Calculated properties

Au3TaTe4 (P-43m), temperature: 600, bands: hse06, carriers: holes, doping: 19 / AMSET without the carriers' screening of phonons (r2SCAN's bands fitted to HSE06's, with spin-orbit coupling) / thermoelectric power from AMSET for 10¹⁹ holes/cm³ at 600 K: 318 uV/K / maximum p-type power factor at 600 K from AMSET: 23.0 μW/(cm K²) / AMSET best-axis power factor S²σ at optimal hole doping at 600 K: 23.0 μW/(cm K²) / AMSET p-type PF_best/PF_worst at 600 K and the optimal doping for the best axis: 1.0 / ZT_max (p-type, T = 600 K, κ_ph assumed): 0.87
CdBr (P6₃/mmc), temperature: 600, bands: hse06, carriers: holes, doping: 19 / AMSET without the carriers' screening of phonons (r2SCAN's bands fitted to HSE06's, with spin-orbit coupling) / thermoelectric power from AMSET for 10¹⁹ holes/cm³ at 600 K: 504 uV/K / maximum p-type power factor at 600 K from AMSET: 3.2 μW/(cm K²) / AMSET best-axis power factor S²σ at optimal hole doping at 600 K: 3.6 μW/(cm K²) / AMSET p-type PF_best/PF_worst at 600 K and the optimal doping for the best axis: 1.5 / ZT_max (p-type, T = 600 K, κ_ph assumed): 0.18
stannite Cu2ZnSiTe4 (I-42m), temperature: 600, bands: hse06, carriers: holes, doping: 19 / AMSET without the carriers' screening of phonons (r2SCAN's bands fitted to HSE06's, with spin-orbit coupling) / thermoelectric power from AMSET for 10¹⁹ holes/cm³ at 600 K: 346 uV/K / maximum p-type power factor at 600 K from AMSET: 30.7 μW/(cm K²) / AMSET best-axis power factor S²σ at optimal hole doping at 600 K: 31.0 μW/(cm K²) / AMSET p-type PF_best/PF_worst at 600 K and the optimal doping for the best axis: 1.0 / ZT_max (p-type, T = 600 K, κ_ph assumed): 1.04
WNbCsTe₄ (Pbcm), temperature: 600, bands: hse06, carriers: holes, doping: 19 / AMSET without the carriers' screening of phonons (r2SCAN's bands fitted to HSE06's, with spin-orbit coupling) / thermoelectric power from AMSET for 10¹⁹ holes/cm³ at 600 K: 348 uV/K / maximum p-type power factor at 600 K from AMSET: 7.2 μW/(cm K²) / AMSET best-axis power factor S²σ at optimal hole doping at 600 K: 11.2 μW/(cm K²) / AMSET p-type PF_best/PF_worst at 600 K and the optimal doping for the best axis: 552.6 / ZT_max (p-type, T = 600 K, κ_ph assumed): 0.37
WCu₂O₄ (P-1) / AMSET without the carriers' screening of phonons (r2SCAN's bands fitted to HSE06's, with spin-orbit coupling) / thermoelectric power from AMSET for 10¹⁹ holes/cm³ at 600 K: 563 uV/K / intrinsic hole–polar-phonon scattering rate at 600 K: 664.2 per ps
CdAsP (I2₁2₁2₁), temperature: 600, bands: hse06, carriers: holes, doping: 19 / AMSET without the carriers' screening of phonons (r2SCAN's bands fitted to HSE06's, with spin-orbit coupling) / thermoelectric power from AMSET for 10¹⁹ holes/cm³ at 600 K: 415 uV/K / maximum p-type power factor at 600 K from AMSET: 25.5 μW/(cm K²) / AMSET best-axis power factor S²σ at optimal hole doping at 600 K: 37.1 μW/(cm K²) / AMSET p-type PF_best/PF_worst at 600 K and the optimal doping for the best axis: 2.5 / ZT_max (p-type, T = 600 K, κ_ph assumed): 0.89
InWO4 (C2/m), temperature: 600, bands: hse06, carriers: holes, doping: 19 / AMSET without the carriers' screening of phonons (r2SCAN's bands fitted to HSE06's, with spin-orbit coupling) / thermoelectric power from AMSET for 10¹⁹ holes/cm³ at 600 K: 489 uV/K / maximum p-type power factor at 600 K from AMSET: 3.5 μW/(cm K²) / AMSET best-axis power factor S²σ at optimal hole doping at 600 K: 9.1 μW/(cm K²) / AMSET p-type PF_best/PF_worst at 600 K and the optimal doping for the best axis: 13.8 / ZT_max (p-type, T = 600 K, κ_ph assumed): 0.19
chalcopyrite AgInS2 (I-42d), temperature: 600, bands: hse06, carriers: holes, doping: 19 / AMSET without the carriers' screening of phonons (r2SCAN's bands fitted to HSE06's, with spin-orbit coupling) / thermoelectric power from AMSET for 10¹⁹ holes/cm³ at 600 K: 435 uV/K / maximum p-type power factor at 600 K from AMSET: 11.5 μW/(cm K²) / AMSET best-axis power factor S²σ at optimal hole doping at 600 K: 11.8 μW/(cm K²) / AMSET p-type PF_best/PF_worst at 600 K and the optimal doping for the best axis: 1.0 / ZT_max (p-type, T = 600 K, κ_ph assumed): 0.44